Task: estimate the PET-MAD-S 1.6 (machine-learned potential) result for tin silicide (SnSi2) in P6/mmm (remark: doubtful: it relaxed to a cell whose proportions differ from the given one's by over 8%).
Answer: energy relative to the Pm structure 470.2 meV/atom